Computed values

Ba1 Cs2 F6 Hg1 [Fm-3m]
functional: r2SCAN shifted to the HSE06 gap
direct absorption edge (α = 10 μm⁻¹): 5.95 eV
coefficient of direct absorption for 589 nm light: 0.00 per μm
ideal PCE at 0.5 μm absorber thickness (direct transitions only): 0.0 %

Br1 Na1 O3 [P213]
functional: r2SCAN shifted to the HSE06 gap
direct absorption edge (α = 10 μm⁻¹): 6.35 eV
coefficient of direct absorption for 589 nm light: 0.00 per μm
ideal PCE at 0.5 μm absorber thickness (direct transitions only): 0.0 %

La2 O4 Sr1 [Fd-3m]
functional: r2SCAN shifted to the HSE06 gap
direct absorption edge (α = 10 μm⁻¹): 5.60 eV
coefficient of direct absorption for 589 nm light: 0.00 per μm
ideal PCE at 0.5 μm absorber thickness (direct transitions only): 0.0 %

Ca2 K3 O6 Tc1 [C2/m]
functional: r2SCAN shifted to the HSE06 gap
direct absorption edge (α = 10 μm⁻¹): 1.87 eV
ideal PCE at 0.5 μm absorber thickness (direct transitions only): 11.8 %

AgAuF3 [Pmmn]
functional: r2SCAN shifted to the HSE06 gap
direct absorption edge (α = 10 μm⁻¹): 2.08 eV
ideal PCE at 0.5 μm absorber thickness (direct transitions only): 18.9 %

B6 O12 Se1 Zn4 [I-43m]
functional: r2SCAN shifted to the HSE06 gap
direct absorption edge (α = 10 μm⁻¹): 6.71 eV
coefficient of direct absorption for 589 nm light: 0.00 per μm
ideal PCE at 0.5 μm absorber thickness (direct transitions only): 0.0 %

Br6 Ce1 Fr2 Li1 [Fm-3m]
functional: r2SCAN+U shifted to the HSE06 gap
direct absorption edge (α = 10 μm⁻¹): 7.07 eV
coefficient of direct absorption for 589 nm light: 0.00 per μm
ideal PCE at 0.5 μm absorber thickness (direct transitions only): 0.0 %

Cu3WO6 [Pa-3]
functional: r2SCAN shifted to the HSE06 gap
direct absorption edge (α = 10 μm⁻¹): 3.56 eV
coefficient of direct absorption for 589 nm light: 0.00 per μm
ideal PCE at 0.5 μm absorber thickness (direct transitions only): 1.2 %